First-principles data

PBE0-D3(BJ)//ωB97X-D3(BJ) run on gas-phase dissociative electron attachment e⁻ + TiCl3(NEtMe) → TiCl3 + NEtMe⁻ (remark: not checked against measurements) finished: minimum energy thermochemically required for the reaction at 0 K = 2.51 eV
PBE0-D3(BJ)//ωB97X-D3(BJ) run on the gas-phase dissociative electron attachment e⁻ + PdCp → Pd⁻ + Cp (remark: not checked against measurements; a structure keeps a stray imaginary mode) finished: minimum energy thermochemically required for the reaction at 0 K = 1.29 eV
B2GP-PLYP-D3(BJ)//ωB97X-D3(BJ) run on gas-phase dissociative ionization e⁻ + Te(NMe2)2 → Te(NMe2)⁺ + NMe2 + 2 e⁻ (remark: not checked against measurements) finished: minimum energy thermochemically required for the reaction at 0 K = 9.15 eV
B2GP-PLYP-D3(BJ)//ωB97X-D3(BJ) run on gas-phase ion-pair formation e⁻ + GaMeI → GaMe⁺ + I⁻ + e⁻ (remark: not checked against measurements) finished: minimum energy thermochemically required for the reaction at 0 K = 6.62 eV